Computed values

| Compound | Space group | System | Theory | (+/0) CTL above the VBM [eV] | Donor ionization energy (+/0) [eV] |
|---|---|---|---|---|---|
| 3C-SiC | F-43m | Ge on C's site | HSE06 | 0.43 | 1.79 |